r²SCAN predicts that RaAg2SiS4 [I222, No. 23] has a mean Bader basin volume (Ag) of 22.0 Å³, a mean Bader basin volume (Ra) of 30.0 Å³, a mean Bader basin volume (Si) of 5.8 Å³ and a mean Bader basin volume (S) of 28.4 Å³.